DFT results

Formula & Space group & System & Theory & Remark & Result & expt. \\
\hline
SrMgAg & P4/nmm & - & PET-OMat-S (machine-learned potential) & - & elastic constant C44 18.00 GPa; Poisson's ratio (Hill average) 0.284; longitudinal speed of sound in a polycrystal 3.306 km/s; transverse speed of sound in a polycrystal 1.817 km/s; elastic Debye temperature 196.4 K & - \\
Ca2Hf3O8 & C2/m & (110) surface, 16.4 Å film & DFT-LDA & - & calculated smallest direct gap 3.829 eV & - \\
FeNi3 & Fmmm & - & r²SCAN & - & density of states within about 0.4 eV of the Fermi level 0.630 states/eV per atom; spin polarisation near the Fermi level -57.97 %; largest spin moment on one atom 3.169 μB & FeNi3 (phase not stated): ordered moment 2.97 μB (for Fe, ordered alloy, order about 0.9 assumed, neutron diffraction) \\
Cs$_2$WO$_2$F$_4$ & C2/m & - & r2SCANh & - & calculated widest gap near the Fermi level 3.776 eV; calculated gap between filled and empty levels 3.776 eV & - \\
Si5C3 & P3m1 & (11-20) surface, 7.9 Å film & MS-PBEl & doubtful: it includes the strain energy of another functional's geometry & surface energy 1.3 J/m2 & - \\
Sn3Ge5 & Fmm2 & Sb substituting for Ge (site 2 of 3), 1 in 20 & DFT-LDA & - & substitution energy 0.4 eV & - \\
CaNiGa6 & P4/mmm & Cd substituting for Ga (5-fold site), 1 in 24 & r²SCAN & - & lattice constant a 4.190 Å; lattice constant c 8.144 Å; mean distance from the doped site to its 5 nearest neighbours 2.634 Å; change in volume per atom 1.287 % & - \\
Rh2Pd & P-3m1 & Zn substituting for Pd, 1 in 9 & GGA-PBEsol & - & density of states within about 0.4 eV of the Fermi level 1.441 states/eV per atom & - \\
CaIrIn$_4$ & Pmma & (001) slab, slab thickness = 7.4 Å & HSEsol & - & work function 3.6 eV & - \\
InAl$_2$NP$_2$ & I-4m2 & (100) slab, slab thickness = 5.6 Å & HSE & - & mean distance to the nearest neighbour 2.151 Å; distance between the film's outermost nuclei 4.437 Å; shortest distance between two atoms 1.872 Å & - \\
LaRuIn & P-62m & (10-10) surface, 12.9 Å film & r²SCAN & - & work function 2.6 eV & - \\
Sr$_2$VN$_3$ & C2/c & tantalum on the vanadium site ($\mathrm{Ta_{V}}$), 1 out of 4 & r²SCAN & - & calculated widest gap near the Fermi level 2.050 eV; calculated gap between filled and empty levels 2.050 eV & - \\
Pd3Ag4 & Immm & (010) surface, 9.9 Å film & HSE & - & density of states within about 0.2 eV of the Fermi level 0.250 states/eV per atom & - \\
Ta$_2$WTiC$_4$ & I-4m2 & (100) slab, slab thickness = 6.6 Å & HSE & - & density of states within about 0.2 eV of the Fermi level 0.291 states/eV per atom & - \\
CdZn$_2$S$_2$Se & P6$_3$mc & neutral selenium-site vacancy (VSe), supercell size: 48 atoms, reference: pure elements & GGA-PBEsol & - & formation energy 3.2 eV & - \\
Sr$_2$MgAg$_4$Ga$_3$ & P-4m2 & - & HSE & - & density of states within about 0.4 eV of the Fermi level 0.431 states/eV per atom & - \\
La$_2$AuCu$_2$ & P4/mbm & cobalt on the copper site (CoCu), 1 out of 12 & GGA-PBEsol & - & density of states within about 0.4 eV of the Fermi level 0.755 states/eV per atom & - \\
BaScIrO6 & P312 & (11-20) surface, 5.3 Å film & r²SCAN & - & electron affinity 5.2 eV & - \\
PdAu3Cu2In3 & P-62m & - & r²SCAN & - & lattice constant a 7.682 Å; lattice constant c 3.028 Å & - \\
CsPbAs & R3m & (010) surface, 10.9 Å film & HSE & - & electron affinity 2.2 eV & - \\
Cu3AgSi2Se6 & P1 & - & r²SCAN & - & density 5.290 g/cm³; mean distance to the nearest neighbour 2.342 Å; lattice constant a 6.796 Å; lattice constant b 6.803 Å; lattice constant c 6.888 Å; mean distance from Cu to its 4 nearest neighbours 2.410 Å & - \\
InAlPSb & Pmm2 & cadmium on the indium site (CdIn) (site 3 of 3), 1 out of 6 & vdW-DF & doubtful & net spin moment of the cell 0.000 μB; largest spin moment on one atom 0.000 μB & - \\
Mg2Cd2S3Se & Cm & (010) surface, 8.2 Å film & HSE & - & ionization energy 6.7 eV & - \\
W$_4$PtCuAl$_{10}$ & Fmmm & tin on the aluminum site (SnAl) (next to 6 Al, 1 Cu, 1 Pt and 4 W), 1 out of 20 & r²SCAN & - & density of states within about 0.4 eV of the Fermi level 0.241 states/eV per atom & - \\